Within r2SCAN, NaInPb$_2$ (space group P4/mmm) is found to have a net magnetic moment of 0.00 μB per atom.
Within HSEsol, Li2AuAs (space group Cmcm) is found to have a net magnetic moment of 0.00 μB per atom.
Within r2SCAN, Rb$_8$Gd$_2$O$_7$ (space group P2$_1$/c) is found to have a net magnetic moment of 0.00 μB per atom.
NbMnBe (space group P-62m) was studied in r2SCAN, where its net magnetic moment equals 0.58 μB per atom.